Simulation summary

Compound	Symmetry	System	Theory	Remark	Result
gaseous TiCl2(NH2)⁻	-	triplet, anion of: amidodichlorotitanium	ωB97X-D3(BJ)	-	ZPVE 0.697 eV; min. harmonic vib. freq. 90 cm-1; highest harmonic frequency 3601 cm-1
orthorhombic PdSi	Pnma	exactly stoichiometric	PBEsol + transition-state theory with r2SCAN vibrations	the same calculation in r2SCAN missed its lab check on diffusion in compounds; a lower path may exist	Arrhenius activation energy of the a-axis net-transport diffusion coefficient (not the tracer one) of Pd at 300 °C 2.60 eV; log₁₀ of the a-axis Pd diffusivity for net mass transport (not the tracer diffusivity) in cm²/s at 100 °C -37.1; log₁₀ of the a-axis Pd diffusivity for net mass transport (not the tracer diffusivity) in cm²/s at 300 °C -24.8; log₁₀ of the a-axis Pd diffusivity for net mass transport (not the tracer diffusivity) in cm²/s at 400 °C -21.4
AlCl3 adsorbed on aminated monoclinic HfO2(001), with 3.8 bridging NH2 and 3.8 bridging OH per nm²	-	coverage 0.95 per nm², intact	r2SCAN+rVV10	the surface is metastable, as it has a lower form	energy cost of deforming the surface to its adsorbed geometry 0.62 eV; adsorbate deformation energy 0.83 eV; adsorbate-slab interaction energy, excluding deformation energies -4.04 eV; non-local dispersion part of the adsorption energy -0.44 eV; ΔZPVE upon adsorption 0.04 eV; highest harmonic vibrational frequency of the adsorbate 718 cm-1
α-cristobalite SiO2(101) with 4.9 single silanols per nm²	-	C atom (in a molecule with no bond to the surface; bonded to H, O and C) of intact adsorbed butanal, coverage 0.61 per nm²	r2SCAN ΔSCF on r2SCAN+rVV10 geometries	its lab check passed, but had no case like this; at best metastable, as a reacted form is lower; less sure, as electrons probably drifted into a level that the hole pulls down	C 1s binding energy (referenced to the vacuum level of the adsorbate-free surface, calibrated to one measured line) 293.97 eV
yttrium-doped ZrO<sub>2</sub>, monoclinic P21/c polymorph, 6.25% cation-site substitution, 1.56% of O sites vacant as compensation	-	0 GPa, Zr<sub>30</sub>Y<sub>2</sub>O<sub>63</sub> quasirandom supercell, single configuration	HSE06 on r2SCAN+rVV10 geometries	not checked against measurements	energy difference from the polar Pca2_1 phase, E − E(Pca2_1) -56.9 meV per formula unit
Sc-doped wurtzite GaN with Sc on 16.7% of cation sites	-	0 GPa, Ga<sub>40</sub>Sc<sub>8</sub>N<sub>48</sub> quasirandom supercell, single configuration	LDA	not checked against measurements	longitudinal wave velocity along the c axis at constant electric displacement 7.54 km s⁻¹
amorphous Al2O3 with 7.2 OH per nm²	-	surface O atom (bonded to H and 2 Al; donating an H bond to O; 2.5 Å below the adsorbate-free surface's top heavy atom) beside intact adsorbed thiophene, coverage 0.90 per nm²	r2SCAN on r2SCAN+rVV10 geometries	one small patch, and a learned potential made the glass; the surface is metastable, as it has a lower form; a bond of the surface opens	atoms-in-molecules (AIM) charge on O in the ground state -1.57 e; Bader atomic charge q(O) in the core-hole final state, hole charge counted -0.91 e
the gas-phase protolysis SiCl(CH3)3 + CH3OH → Si(CH3)3(OCH3) + HCl	-	-	ωB97M-V//ωB97X-D3(BJ)	this method missed its lab check on activation energies	enthalpy of activation at 298 K (singlet pathway, from separated reactants) 89.9 kJ mol⁻¹
amorphous Si<sub>3</sub>N<sub>4</sub> with 4.3×10¹⁴ cm⁻² NH<sub>2</sub> and 4.3×10¹⁴ cm⁻² NH	-	reaction N-H* + Mo(NMe2)4 → N-Mo(NMe2)3* + HNMe2 (Mo(NMe2)4 = tetrakis(dimethylamido)molybdenum) at a full inhibitor layer of acetylacetone (enol) (bound by Hacac + NH2* → C5H7O2* + NH3; 3.4 per nm²), less one molecule per cell,, surface cell area 1.16 nm²	rev-vdW-DF2//r2SCAN+rVV10	not checked against measurements; its edge-sharing tetrahedra may be unusually reactive; its electronic state is in doubt; one patch of a glass that a learned potential made; the slab has a lower form	reaction energy to the adsorbed products, relative to the separated reactants 1.77 eV
(2×2)-O/Ru(0001) (0.25 ML, hcp hollow)	-	C atom (bonded to 3 H and Si; one of 3 alike) of intact adsorbed SiMe3Cl, adsorbed at an areal density of 0.99/nm²	r2SCAN+rVV10	at best metastable, as a reacted form is lower	carbon–hydrogen bond length 1.09 Å; carbon–silicon bond length 1.85 Å; vertical offset Δz from the highest non-H atom of the pre-adsorption surface 2.7 Å
BaPdGe3	I4mm	r2SCAN structure	HSE06 + Boltzmann transport with a constant mean free path	the same calculation in r2SCAN missed its lab check; the mean Hall coefficient's sign depends on the scattering that is assumed	ordinary Hall coefficient R<sub>0</sub> at 295 K in a weak field parallel to a (negative for electron-like carriers) -1.48 ×10⁻¹⁰ m³/C; ordinary weak-field Hall coefficient at 295 K with the field along the c axis (negative for electron-like carriers) 1.86 ×10⁻¹⁰ m³/C; low-field ordinary Hall constant at 295 K, averaged over field directions (positive if hole-like) -0.365 ×10⁻¹⁰ m³/C
abstraction reaction SiCl<sub>4</sub> + H → SiCl<sub>3</sub> + HCl in the gas phase	-	-	ωB97M-V//ωB97X-D3(BJ)	-	Eckart transmission coefficient for the highest-energy transition state at 100 °C 1.3; Eckart transmission coefficient for the highest-energy transition state at 200 °C 1.2; Eckart transmission coefficient for the highest-energy transition state at 300 °C 1.1; Eckart transmission coefficient for the highest-energy transition state at 400 °C 1.1
a-InGaZnO (In:Ga:Zn = 5:1:3)	-	Ga atom (with a share of the trapped electrons; neighbours O at 1.85, 1.89 and 1.90 Å; nearest metal In at 2.67 Å; 5.32 Å from the defect) at interstitial H (charge -1; as a hydroxyl; nearest metals Ga at 2.4 Å, In at 2.4 Å, In at 2.7 Å, Ga at 2.9 Å and In at 2.9 Å)	r2SCAN	not checked against measurements; a learned potential made the glass; the structure isn't a minimum in HSE06; metals trap two of the electrons, and in HSE06 such forms are almost never as stable as charge +1; includes a lasting rearrangement of the glass; without the cell's charged background, about 0.2 eV higher per unit of positive charge; with the core hole its sign may differ	Ga 1s binding energy shift without final-state effects, relative to the Ga average in the defect-free film 0.22 eV; defect-induced initial-state shift in the Ga 1s binding energy of the same atom 0.27 eV
Si(111):H with one H bonded to each outermost Si	-	reaction Si-H* + SiMe3(NMe2) → Si-SiMe3* + HNMe2 (ligand exchange on a hydrogen-ended surface), 1.15 nm² supercell	r2SCAN+rVV10	-	TS distance between the H and N atoms that become bonded 1.02 Å; d(Si–Si) at the TS (bond formed) 2.67 Å; TS bond length of the Si–H bond that is cleaved 2.73 Å; TS bond length of the Si–N bond that is cleaved 2.19 Å; lower bound on the TS imaginary frequency 57 cm-1
a-InGaZnO (In:Ga:Zn = 1:3:6)	-	In atom (neighbours O at 2.06, 2.08, 2.08, 2.18 and 2.22 Å; nearest metal Zn at 2.94 Å; 6.5 Å from the defect) at an O vacancy holding one H (charge 0; as H on metal; the missing O was bonded to 1 In and 2 Zn; nearest metals Zn at 1.8 Å, In at 2.2 Å, Zn at 2.5 Å, Zn at 2.8 Å and Zn at 3.0 Å)	LAK on r2SCAN geometries	not checked against measurements; a learned potential made the glass; it may ionize in a larger cell; the isotropic part lacks core polarization; this form is never the stable one in HSE06	A<sub>iso</sub>(¹¹⁵In) 87.0 MHz; ¹¹⁵In hyperfine interaction along the principal axis of weakest coupling 87.0 MHz; principal hyperfine parameter A<sub>ii</sub> of ¹¹⁵In (second largest in magnitude) 87.0 MHz; largest-magnitude principal value of the ¹¹⁵In hyperfine tensor 88.0 MHz
Si dangling bond back-bonded to three N atoms near the interface of Si<sub>3</sub>N<sub>4</sub> on the polar faces of Al<sub>0.25</sub>Ga<sub>0.75</sub>N	-	1.0 Å into the amorphous Si3N4 from interface 2, the N face, (000-1), of Al0.25Ga0.75N against Si3N4, total charge 0, reaction: among the atoms of Si• + HCl, a step that breaks N-Si and Si-H and forms N-H and Si-Cl	r2SCAN + harmonic transition-state theory	one path at one site in one model; a more direct path may be much lower; only H's modes are counted; no tunnelling; not checked against measurements	H/D KIE for the forward step at 125 °C 1.8; H/D KIE for the forward step at 400 °C 1.5
polar orthorhombic (Pca21) Hf0.5Zr0.5O2 with La on 6.25% of the cation sites and compensating vacancies on 1.56% of the O sites	-	(001) film at -3% biaxial strain, one quasi-random Hf15Zr15La2O63 cell, single domain, axis 1 the long one and 3 along the polarization as counted from fluorite	r2SCAN+rVV10	not checked against measurements; functionals disagree widely	clamped-film piezoelectric coefficient d<sub>33</sub>,f along the film normal -1.26 pm/V
a-InGaZnO<sub>4</sub> obtained at a quenching rate of 270 K ps⁻¹	-	O atom (bonded to 2 In and 1 Ga; 3.51 Å from the defect) at an O vacancy (charge 0; the missing O was bonded to 2 In and 2 Zn; nearest metals Zn at 1.7 Å, In at 1.9 Å, In at 2.1 Å, Zn at 2.6 Å and Zn at 3.2 Å)	LAK on r2SCAN geometries	such values missed their lab check; a learned potential made the glass	¹⁷O quadrupolar coupling constant C_Q 4.61 MHz
gaseous SbO2	-	name: antimony dioxide	binary-encounter-Bethe (BEB) theory on Hartree-Fock orbitals with an ωB97M-V threshold	not checked against measurements	electron-impact ionization rate constant (Maxwellian EEDF, T<sub>e</sub> = 2 eV) 1.1e-16 m³/s; electron-impact ionization rate constant (Maxwellian EEDF, T<sub>e</sub> = 3 eV) 9.6e-16 m³/s; electron-impact ionization rate constant (Maxwellian EEDF, T<sub>e</sub> = 5 eV) 6.8e-15 m³/s; electron-impact ionization rate constant (Maxwellian EEDF, T<sub>e</sub> = 10 eV) 3.8e-14 m³/s
e + ReO<sub>2</sub>(OH) → O + ReO(OH)+ + 2e (dissociative ionization, gas phase)	-	-	CCSD(T)//ωB97X-D3(BJ)	not checked against measurements; some of this molecule's thresholds have a large triples correction	0 K thermochemical limit for the reaction 15.38 eV
bare Cu(110) slab	-	reaction aniline → C6H6N* + H* (by C-H scission), lateral cell area 1.08 nm², under 10 Pa of gas	transition-state theory on r2SCAN+rVV10	this method missed its lab check on sticking probabilities; assumes that the H is carried off; with estimated vibrations	log10(r<sub>net</sub> / s⁻¹) per site at 150 °C, competing reactions neglected -1.1; log10(r<sub>net</sub> / s⁻¹) per site at 250 °C, competing reactions neglected 1.6; log10(r<sub>net</sub> / s⁻¹) per site at 350 °C, competing reactions neglected 2.7; log10(r<sub>net</sub> / s⁻¹) per site at 450 °C, competing reactions neglected 2.4
Ir	Fm-3m	free-standing 1.78 nm thick (111) film, 8 atomic layers, with 7.8 N atoms/nm² adsorbed in an ordered layer on the top face, 300 K, current along [10-1]	PBEsol + non-self-consistent spin-orbit coupling on rescaled r2SCAN geometries	not checked against measurements	width-normalised ballistic conductance for a chemical potential shift of -0.2 eV 30.4 G₀/nm; width-normalised ballistic conductance for a chemical potential shift of -0.1 eV 31.1 G₀/nm; width-normalised ballistic conductance for a chemical potential shift of +0.1 eV 30.0 G₀/nm; width-normalised ballistic conductance for a chemical potential shift of +0.2 eV 29.9 G₀/nm
wurtzite-type ZnO(0001) capacitor with Ta-terminated TaN(111) electrodes at zero bias	-	8 cation planes thick, rock-salt TaN strained to fit the film, single domain, planes counted from the interface that the polarization points away from	r2SCAN+rVV10	not checked against measurements; an interface reacted	N(E<sub>F</sub>) in cation plane 7 0.045 per eV per cation; N(E<sub>F</sub>) in cation plane 8 0.16 per eV per cation
TiN(001)/a-SiO<sub>2</sub>/TiN(001) (+1.7 O/nm²)	-	Si atom (bonded to 4 O at 1.60 to 1.68 Å; 3.3 Å into the amorphous SiO2 from the electrode's outer plane) in a stack	LAK ΔSCF on r2SCAN geometries	atoms' shifts narrowly missed their lab check; one small model of the interface; the shift's zero is unsure by a few tenths of an eV; the frozen core made Si's shifts 12% too large in test molecules	Si 2p CLS vs. mean BE in a-SiO<sub>2</sub> at 3–5.5 Å from the metal 0.38 eV